Crystal  Symmetry  Case  Functional  Lowest optical phonon at the zone centre (negative if imaginary) [cm⁻¹]
AgSn intermetallic  R-3m  lattice fixed to that of AgAl  DFT (PBEsol)  101.0